DFT results

crystal, space group, system, method, remark, density of states within about 0.4 eV of the Fermi energy [states/eV per atom]
TaVPt2, P4/mmm, lattice parameters set to VCrPt2 values, PBEsol, doubtful, 0.624